DFT results

## D022-Mn3Ga in I4/mmm, -2% uniaxial strain along [001]
PBEsol results
softest optical mode frequency at q = 0 (negative if unstable): 165.3 cm⁻¹